Calculated properties

ordered Ge0.125Si0.875C [P-4m2] | HSE06 | calculated electronic band gap 2.27 eV
SnHfO4 [P2_12_12] | an optimally tuned hybrid with spin-orbit coupling | calculated electronic band gap 5.55 eV
Be2Si5N8 [Pmn2_1] | HSE06 | calculated electronic band gap 5.93 eV
Al7MgAg9Se16 [P-43n] | HSE06 | calculated electronic band gap 1.70 eV